Simulation summary

With MN15-L, we obtain for AlGaBP₃ in No. 44 (on the lattice of GaAlBAs3) a calculated Eg (direct) of 1.552 eV.
With GGA-PBEsol, we obtain for Cu₄Pt₅ in No. 139 (remark: without LO-TO splitting) a top zone-centre optical mode of 202 cm⁻¹.